DFT results

Q: What does r²SCAN molecular dynamics give for the recoil ejection of HfCl from the surface of amorphous HfO2 (6.7 OH per nm²) after substitution of Cl for OH at 1.7 per nm² (E_kick = 13.71 eV away from the surface along its normal, on HfCl as a whole incl. bridging ligands, single run, 6 Hf-O and 1 Cl-Hf anchoring bonds, Hf 3.57 Å below the topmost atom, 1.19 nm² cell, 0 K, fragment tracked as kicked atoms with attached ligands, dissociated ones removed) (remark: may be off, as the trajectory didn't conserve energy well; a learned potential made the glass)?
A: The force pulling the departing fragment back (at 190.18 fs) is 1.21 eV/Å, the force pulling the departing fragment back (at 238.18 fs) is 1.14 eV/Å, the force pulling the departing fragment back (at 293.65 fs) is 0.07 eV/Å, the force pulling the departing fragment back (at 350.63 fs) is -2.02 eV/Å and the force pulling the departing fragment back (at 409.58 fs) is -0.53 eV/Å.